Calculated properties

With ωB97M-V//ωB97X-D3(BJ), we obtain for the protonolysis channel of the gas-phase NbCl5 + (CH3)2NNH2 reaction leading to Nb(CH3N(CH3)NH)Cl4 + HCl a transmission coefficient κ (Eckart tunneling, highest TS, 100 °C) of 1, a transmission coefficient κ (Eckart tunneling, highest TS, 200 °C) of 1, a transmission coefficient κ (Eckart tunneling, highest TS, 300 °C) of 1 and a transmission coefficient κ (Eckart tunneling, highest TS, 400 °C) of 1.